Relaxed structures from a DFT study of interstitial Cu at the Al core of the 30° Shockley partial in AlSb (F-43m)

They can include metastable forms and reference structures, such as a clean host or a free molecule. Learned potentials proposed many of the starting structures, and made any amorphous part.

The defect in the perfect supercell (Al288CuSb288, net moment 1 μB), relaxed in r2SCAN:
577
Lattice="22.7057 -21.4071 0 22.7057 21.4071 0 0 0 17.4789" pbc="T T T"
Sb 22.704 -18.731 -0.002
Al 25.227 -17.839 -0.002
Al 20.182 -14.269 -0.002
Al 27.749 -14.273 -0.002
Al 30.268 -10.705 0
Al 32.79 -7.153 0.023
Sb 25.228 -4.459 -0.002
Sb 40.372 -4.467 0.015
Al 35.334 -3.556 0.023
Sb 5.045 -0.891 -0.002
Sb 12.613 -0.891 -0.002
Sb 42.888 -0.891 -0.001
Al 0 0.001 -0.002
Al 7.568 0 -0.002
Al 37.842 0.007 0
Sb 7.568 2.676 -0.002
Sb 15.137 2.676 -0.002
Al 10.091 3.568 -0.002
Al 40.366 3.571 -0.002
Sb 10.091 6.243 -0.001
Al 12.615 7.131 0.001
Sb 12.623 9.808 0.015
Al 15.153 10.687 0
Al 17.68 14.262 0.001
Sb 25.229 16.948 -0.002
Al 20.187 17.84 0.001
Al 36.534 -7.102 2.099
Al 21.445 -17.837 2.183
Sb 21.444 -15.162 2.183
Sb 29.009 -15.165 2.183
Al 16.398 -14.27 2.183
Al 23.966 -14.27 2.183
Sb 16.397 -11.594 2.183
Sb 23.965 -11.595 2.183
Sb 31.529 -11.6 2.183
Al 11.352 -10.702 2.183
Al 18.92 -10.703 2.183
Al 26.488 -10.703 2.183
Sb 11.352 -8.026 2.183
Sb 18.919 -8.027 2.183
Sb 26.485 -8.027 2.183
Sb 34.039 -8.047 2.203
Al 13.874 -7.135 2.183
Al 21.442 -7.135 2.183
Al 29.006 -7.138 2.183
Sb 6.307 -4.459 2.183
Sb 13.875 -4.459 2.183
Sb 21.443 -4.459 2.183
Sb 29.01 -4.462 2.184
Sb 36.593 -4.434 2.203
Al 8.829 -3.567 2.183
Al 16.397 -3.567 2.183
Al 23.965 -3.567 2.183
Al 31.528 -3.562 2.219
Al 39.118 -3.557 2.199
Sb 1.261 -0.891 2.184
Sb 8.829 -0.891 2.183
Sb 16.398 -0.892 2.183
Sb 23.966 -0.891 2.182
Sb 31.537 -0.888 2.184
Sb 39.106 -0.884 2.183
Al 3.783 0 2.183
Al 11.352 0 2.183
Al 18.92 0 2.183
Al 26.488 0.001 2.183
Al 34.058 0.007 2.183
Al 41.629 0.005 2.183
Sb 3.783 2.676 2.183
Sb 11.352 2.676 2.183
Sb 18.921 2.676 2.183
Sb 26.489 2.677 2.182
Sb 34.057 2.681 2.183
Sb 41.628 2.68 2.183
Al 6.305 3.567 2.183
Al 13.875 3.566 2.184
Al 21.443 3.569 2.183
Al 29.011 3.57 2.182
Al 36.581 3.571 2.183
Sb 13.877 6.241 2.186
Sb 21.444 6.244 2.183
Sb 29.012 6.245 2.182
Sb 36.58 6.246 2.183
Al 8.826 7.132 2.183
Al 16.4 7.132 2.186
Al 23.966 7.137 2.182
Al 31.534 7.138 2.183
Sb 16.402 9.806 2.191
Sb 23.966 9.812 2.183
Sb 31.534 9.814 2.183
Al 11.347 10.687 2.199
Al 18.923 10.703 2.184
Al 26.489 10.705 2.183
Sb 18.928 13.378 2.191
Sb 26.489 13.381 2.183
Al 21.448 14.272 2.186
Al 29.012 14.273 2.183
Sb 21.447 16.947 2.186
Al 23.969 17.84 2.184
Sb 15.11 13.399 4.317
Sb 22.705 -18.73 4.368
Al 25.227 -17.839 4.368
Sb 17.659 -15.162 4.368
Sb 25.227 -15.163 4.368
Al 20.182 -14.27 4.368
Al 27.75 -14.271 4.368
Sb 12.613 -11.594 4.368
Sb 20.181 -11.595 4.368
Sb 27.749 -11.596 4.369
Al 15.136 -10.702 4.368
Al 22.704 -10.703 4.368
Al 30.272 -10.704 4.369
Sb 15.135 -8.027 4.368
Sb 22.702 -8.027 4.368
Sb 30.265 -8.028 4.369
Al 10.09 -7.135 4.368
Al 17.658 -7.135 4.367
Al 25.224 -7.135 4.368
Al 32.788 -7.144 4.384
Sb 10.091 -4.459 4.368
Sb 17.659 -4.459 4.368
Sb 25.225 -4.459 4.368
Sb 32.806 -4.466 4.381
Sb 40.373 -4.463 4.376
Al 5.046 -3.567 4.368
Al 12.613 -3.567 4.368
Al 20.181 -3.567 4.367
Al 27.748 -3.567 4.369
Al 35.325 -3.556 4.384
Sb 5.045 -0.891 4.368
Sb 12.613 -0.891 4.368
Sb 20.182 -0.892 4.367
Sb 27.75 -0.891 4.367
Sb 35.317 -0.883 4.369
Sb 42.888 -0.891 4.368
Al -0.001 0.001 4.368
Al 7.568 0.001 4.368
Al 15.136 0 4.368
Al 22.704 0.001 4.367
Al 30.273 0.004 4.369
Al 37.843 0.003 4.369
Sb 7.568 2.676 4.368
Sb 15.137 2.675 4.369
Sb 22.705 2.677 4.367
Sb 30.273 2.679 4.368
Sb 37.842 2.679 4.369
Al 10.091 3.568 4.368
Al 17.66 3.566 4.369
Al 25.227 3.569 4.367
Al 32.795 3.572 4.368
Al 40.365 3.57 4.368
Sb 10.091 6.244 4.368
Sb 17.661 6.241 4.369
Sb 25.228 6.245 4.367
Sb 32.795 6.248 4.368
Al 12.616 7.132 4.371
Al 20.183 7.136 4.368
Al 27.75 7.137 4.367
Al 35.319 7.138 4.368
Sb 12.62 9.806 4.376
Sb 20.184 9.811 4.369
Sb 27.751 9.813 4.367
Al 15.135 10.723 4.364
Al 22.706 10.704 4.368
Al 30.273 10.706 4.367
Sb 22.709 13.38 4.37
Sb 30.273 13.381 4.367
Al 17.641 14.267 4.364
Al 25.23 14.273 4.369
Sb 25.23 16.948 4.369
Al 20.187 17.839 4.371
Al 36.588 -7.14 6.53
Sb 16.395 9.817 6.546
Sb 18.915 13.381 6.546
Al 21.443 -17.838 6.553
Sb 21.443 -15.163 6.553
Sb 29.012 -15.163 6.553
Al 16.397 -14.27 6.553
Al 23.966 -14.271 6.553
Sb 16.397 -11.594 6.553
Sb 23.965 -11.595 6.553
Sb 31.535 -11.595 6.553
Al 11.352 -10.702 6.553
Al 18.92 -10.703 6.553
Al 26.487 -10.703 6.553
Sb 11.352 -8.026 6.553
Sb 18.918 -8.027 6.553
Sb 26.484 -8.027 6.553
Sb 34.063 -8.029 6.558
Al 13.874 -7.135 6.553
Al 21.44 -7.135 6.552
Al 29.006 -7.135 6.553
Sb 6.307 -4.458 6.553
Sb 13.874 -4.459 6.553
Sb 21.442 -4.459 6.552
Sb 29.011 -4.459 6.552
Sb 36.584 -4.463 6.558
Al 8.83 -3.567 6.553
Al 16.397 -3.568 6.552
Al 23.964 -3.567 6.552
Al 31.533 -3.566 6.556
Al 39.106 -3.567 6.556
Sb 1.261 -0.891 6.553
Sb 8.829 -0.891 6.553
Sb 16.398 -0.892 6.553
Sb 23.965 -0.891 6.552
Sb 31.534 -0.89 6.552
Sb 39.104 -0.891 6.553
Al 3.784 0.001 6.553
Al 11.352 0.001 6.553
Al 18.921 -0.001 6.552
Al 26.488 0.002 6.551
Al 34.056 0.006 6.553
Al 41.627 0.001 6.553
Sb 3.784 2.677 6.553
Sb 11.352 2.676 6.553
Sb 18.921 2.675 6.553
Sb 26.488 2.677 6.552
Sb 34.056 2.681 6.553
Sb 41.626 2.677 6.553
Al 6.306 3.568 6.553
Al 13.876 3.567 6.554
Al 21.444 3.568 6.552
Al 29.011 3.571 6.552
Al 36.58 3.57 6.553
Sb 13.877 6.242 6.556
Sb 21.444 6.244 6.553
Sb 29.011 6.246 6.552
Sb 36.58 6.246 6.553
Al 8.829 7.136 6.553
Al 16.397 7.14 6.55
Al 23.967 7.136 6.552
Al 31.534 7.139 6.552
Sb 23.967 9.812 6.553
Sb 31.534 9.815 6.552
Al 11.353 10.702 6.556
Al 18.919 10.705 6.552
Al 26.49 10.705 6.552
Sb 26.491 13.381 6.553
Al 21.44 14.272 6.55
Al 29.013 14.273 6.553
Sb 21.447 16.948 6.556
Al 23.969 17.84 6.554
Sb 22.705 -18.73 8.738
Al 25.228 -17.838 8.738
Sb 17.659 -15.163 8.738
Sb 25.227 -15.163 8.738
Al 20.181 -14.271 8.738
Al 27.75 -14.271 8.738
Sb 12.613 -11.594 8.738
Sb 20.181 -11.595 8.738
Sb 27.75 -11.595 8.738
Al 15.136 -10.702 8.738
Al 22.704 -10.703 8.738
Al 30.273 -10.703 8.737
Sb 15.135 -8.027 8.738
Sb 22.701 -8.027 8.737
Sb 30.272 -8.026 8.735
Al 10.091 -7.134 8.738
Al 17.657 -7.135 8.737
Al 25.223 -7.135 8.737
Al 32.796 -7.135 8.735
Sb 10.091 -4.458 8.738
Sb 17.658 -4.46 8.737
Sb 25.226 -4.459 8.737
Sb 32.796 -4.459 8.739
Sb 40.366 -4.46 8.741
Al 5.046 -3.567 8.738
Al 12.614 -3.567 8.738
Al 20.18 -3.568 8.737
Al 27.748 -3.566 8.736
Al 35.319 -3.567 8.735
Sb 5.045 -0.891 8.738
Sb 12.614 -0.891 8.738
Sb 20.182 -0.892 8.737
Sb 27.749 -0.89 8.736
Sb 35.318 -0.89 8.735
Sb 42.888 -0.891 8.738
Al -0.001 0.001 8.738
Al 7.568 0.001 8.738
Al 15.137 -0.001 8.738
Al 22.704 0.001 8.737
Al 30.271 0.002 8.736
Al 37.841 0.001 8.737
Sb 7.568 2.677 8.738
Sb 15.138 2.675 8.738
Sb 22.705 2.676 8.737
Sb 30.272 2.678 8.737
Sb 37.842 2.677 8.738
Al 10.091 3.568 8.738
Al 17.66 3.569 8.736
Al 25.227 3.569 8.737
Al 32.794 3.573 8.737
Al 40.365 3.569 8.738
Sb 10.091 6.244 8.738
Sb 17.659 6.245 8.734
Sb 25.228 6.245 8.737
Sb 32.795 6.248 8.737
Al 12.614 7.135 8.739
Al 20.182 7.136 8.736
Al 27.75 7.138 8.737
Al 35.319 7.137 8.738
Sb 12.615 9.811 8.741
Sb 20.182 9.812 8.736
Sb 27.751 9.814 8.737
Al 15.138 10.705 8.734
Al 22.705 10.704 8.736
Al 30.273 10.706 8.737
Sb 15.136 13.38 8.723
Sb 22.705 13.38 8.734
Sb 30.274 13.382 8.737
Al 17.66 14.271 8.734
Al 25.228 14.272 8.736
Sb 25.23 16.948 8.738
Al 20.183 17.84 8.739
Al 21.443 -17.839 10.923
Sb 21.443 -15.163 10.922
Sb 29.012 -15.163 10.923
Al 16.397 -14.27 10.922
Al 23.966 -14.271 10.923
Sb 16.397 -11.595 10.922
Sb 23.966 -11.595 10.923
Sb 31.535 -11.595 10.923
Al 11.352 -10.702 10.922
Al 18.919 -10.703 10.922
Al 26.489 -10.703 10.923
Sb 11.352 -8.026 10.922
Sb 18.918 -8.027 10.922
Sb 26.484 -8.027 10.92
Sb 34.059 -8.027 10.916
Al 13.874 -7.135 10.923
Al 21.44 -7.135 10.922
Al 29.005 -7.134 10.917
Al 36.581 -7.135 10.905
Sb 6.307 -4.458 10.923
Sb 13.875 -4.459 10.923
Sb 21.441 -4.46 10.921
Sb 29.009 -4.458 10.921
Sb 36.581 -4.46 10.916
Al 8.83 -3.567 10.923
Al 16.398 -3.568 10.923
Al 23.963 -3.567 10.921
Al 31.531 -3.564 10.919
Al 39.104 -3.566 10.925
Sb 1.261 -0.891 10.923
Sb 8.829 -0.891 10.922
Sb 16.398 -0.892 10.923
Sb 23.965 -0.891 10.921
Sb 31.533 -0.889 10.92
Sb 39.104 -0.891 10.923
Al 3.784 0.001 10.923
Al 11.352 0.001 10.923
Al 18.921 0 10.922
Al 26.487 0.002 10.921
Al 34.055 0.007 10.917
Al 41.627 0.001 10.923
Sb 3.784 2.677 10.923
Sb 11.352 2.676 10.923
Sb 18.921 2.676 10.921
Sb 26.488 2.678 10.921
Sb 34.056 2.681 10.92
Sb 41.626 2.677 10.923
Al 6.307 3.569 10.923
Al 13.876 3.567 10.922
Al 21.443 3.568 10.922
Al 29.01 3.572 10.92
Al 36.581 3.569 10.923
Sb 13.876 6.242 10.922
Sb 21.444 6.244 10.921
Sb 29.011 6.247 10.921
Sb 36.58 6.245 10.923
Al 8.83 7.136 10.923
Al 16.399 7.135 10.92
Al 23.966 7.137 10.921
Al 31.534 7.14 10.922
Sb 16.399 9.81 10.918
Sb 23.967 9.812 10.921
Sb 31.534 9.815 10.922
Al 11.352 10.703 10.925
Al 18.922 10.703 10.921
Al 26.489 10.705 10.922
Sb 18.923 13.379 10.918
Sb 26.49 13.381 10.921
Al 21.446 14.272 10.92
Al 29.012 14.273 10.922
Sb 21.446 16.948 10.922
Al 23.968 17.84 10.922
Sb 22.705 -18.73 13.107
Al 25.228 -17.839 13.107
Sb 17.658 -15.163 13.107
Sb 25.227 -15.163 13.107
Al 20.181 -14.271 13.107
Al 27.75 -14.271 13.107
Sb 12.613 -11.594 13.107
Sb 20.181 -11.595 13.107
Sb 27.752 -11.595 13.108
Al 15.136 -10.702 13.107
Al 22.703 -10.703 13.107
Al 30.275 -10.703 13.107
Sb 15.135 -8.027 13.107
Sb 22.701 -8.027 13.106
Sb 30.264 -8.027 13.102
Al 10.09 -7.134 13.107
Al 17.658 -7.135 13.107
Al 25.223 -7.135 13.105
Al 32.782 -7.131 13.084
Sb 10.091 -4.459 13.107
Sb 17.659 -4.459 13.107
Sb 25.223 -4.459 13.105
Sb 32.794 -4.457 13.105
Sb 40.368 -4.462 13.108
Al 5.045 -3.566 13.107
Al 12.613 -3.567 13.107
Al 20.181 -3.567 13.107
Al 27.744 -3.566 13.102
Al 35.311 -3.555 13.084
Sb 5.045 -0.891 13.107
Sb 12.614 -0.891 13.107
Sb 20.182 -0.891 13.107
Sb 27.749 -0.89 13.105
Sb 35.316 -0.883 13.102
Sb 42.888 -0.892 13.108
Al -0.001 0.001 13.107
Al 7.568 0.001 13.107
Al 15.136 0 13.107
Al 22.704 0.001 13.107
Al 30.27 0.007 13.102
Al 37.843 -0.001 13.107
Sb 7.568 2.677 13.107
Sb 15.137 2.676 13.108
Sb 22.705 2.677 13.107
Sb 30.272 2.681 13.105
Sb 37.842 2.676 13.108
Al 10.091 3.569 13.107
Al 17.66 3.567 13.106
Al 25.227 3.569 13.107
Al 32.794 3.573 13.105
Al 40.365 3.569 13.107
Sb 10.091 6.245 13.108
Sb 17.661 6.242 13.104
Sb 25.227 6.245 13.107
Sb 32.795 6.248 13.106
Al 12.616 7.133 13.107
Al 20.183 7.136 13.106
Al 27.75 7.137 13.107
Al 35.319 7.138 13.107
Sb 12.618 9.81 13.108
Sb 20.183 9.811 13.106
Sb 27.75 9.813 13.107
Al 15.141 10.702 13.102
Al 22.706 10.704 13.106
Al 30.273 10.706 13.107
Sb 15.139 13.378 13.086
Sb 22.708 13.38 13.104
Sb 30.273 13.381 13.107
Al 17.663 14.269 13.102
Al 25.23 14.273 13.106
Sb 25.229 16.948 13.108
Al 20.186 17.839 13.107
Al 21.444 -17.838 15.292
Sb 21.443 -15.162 15.292
Sb 29.011 -15.164 15.292
Al 16.398 -14.27 15.292
Al 23.966 -14.271 15.292
Sb 16.397 -11.594 15.292
Sb 23.965 -11.595 15.292
Sb 31.533 -11.596 15.296
Al 11.351 -10.702 15.292
Al 18.92 -10.703 15.292
Al 26.488 -10.704 15.292
Sb 34.04 -8.05 15.262
Sb 11.351 -8.026 15.292
Sb 18.919 -8.027 15.292
Sb 26.482 -8.028 15.29
Al 36.606 -7.153 15.298
Al 13.874 -7.135 15.292
Al 21.442 -7.135 15.292
Al 29.001 -7.134 15.285
Sb 6.307 -4.459 15.292
Sb 13.875 -4.459 15.292
Sb 21.443 -4.459 15.292
Sb 29.003 -4.459 15.287
Sb 36.597 -4.435 15.262
Al 8.829 -3.567 15.292
Al 16.397 -3.567 15.292
Al 23.966 -3.567 15.292
Al 31.517 -3.554 15.273
Al 39.139 -3.563 15.306
Sb 1.261 -0.891 15.292
Sb 8.829 -0.891 15.292
Sb 16.398 -0.892 15.292
Sb 23.966 -0.891 15.292
Sb 31.532 -0.882 15.287
Sb 39.104 -0.889 15.296
Al 3.784 0.001 15.292
Al 11.352 0 15.292
Al 18.92 0 15.292
Al 26.488 0.001 15.291
Al 34.053 0.011 15.285
Al 41.628 0.003 15.294
Sb 3.783 2.676 15.292
Sb 11.352 2.676 15.292
Sb 18.921 2.676 15.292
Sb 26.489 2.677 15.292
Sb 34.056 2.683 15.29
Sb 41.627 2.678 15.292
Al 6.306 3.567 15.292
Al 13.875 3.567 15.293
Al 21.443 3.569 15.292
Al 29.011 3.569 15.292
Al 36.581 3.571 15.292
Sb 13.876 6.243 15.293
Sb 21.444 6.244 15.292
Sb 29.012 6.245 15.292
Sb 36.58 6.246 15.292
Al 8.828 7.134 15.294
Al 16.399 7.132 15.289
Al 23.966 7.137 15.292
Al 31.534 7.138 15.292
Sb 16.401 9.807 15.286
Sb 23.966 9.812 15.292
Sb 31.534 9.814 15.292
Al 11.36 10.669 15.306
Al 18.923 10.703 15.291
Al 26.489 10.705 15.292
Sb 18.927 13.379 15.286
Sb 26.49 13.381 15.292
Al 21.448 14.272 15.289
Al 29.012 14.273 15.292
Sb 21.445 16.948 15.293
Al 23.967 17.84 15.293
Cu 34.982 -6.005 16.892
Sb 17.66 -15.161 17.477
Sb 25.226 -15.164 17.477
Sb 12.613 -11.594 17.477
Sb 20.182 -11.594 17.477
Sb 27.747 -11.597 17.477
Al 15.136 -10.702 17.477
Al 22.704 -10.702 17.477
Sb 15.136 -8.027 17.477
Sb 22.703 -8.027 17.477
Sb 30.256 -8.029 17.47
Al 10.09 -7.134 17.477
Al 17.658 -7.135 17.477
Al 25.226 -7.135 17.477
Sb 10.091 -4.459 17.477
Sb 17.659 -4.459 17.477
Sb 32.762 -4.435 17.475
Al 5.045 -3.567 17.477
Al 12.613 -3.567 17.477
Al 20.181 -3.567 17.477
Al 27.751 -3.566 17.477
Sb 20.182 -0.892 17.477
Sb 27.75 -0.891 17.476
Sb 35.315 -0.874 17.47
Al 15.136 0 17.477
Al 22.704 0.001 17.477
Al 30.272 0 17.477
Sb 22.705 2.677 17.476
Sb 30.273 2.676 17.477
Sb 37.843 2.681 17.477
Al 17.659 3.568 17.477
Al 25.227 3.569 17.476
Al 32.795 3.571 17.477
Sb 17.659 6.244 17.476
Sb 25.228 6.245 17.476
Sb 32.795 6.246 17.477
Al 20.182 7.136 17.476
Al 27.75 7.137 17.477
Al 35.319 7.137 17.477
Sb 20.183 9.812 17.477
Sb 27.75 9.813 17.477
Al 22.705 10.704 17.477
Al 30.273 10.705 17.477
Sb 15.165 13.36 17.468
Sb 22.705 13.38 17.477
Sb 30.273 13.381 17.477
Al 25.228 14.272 17.477
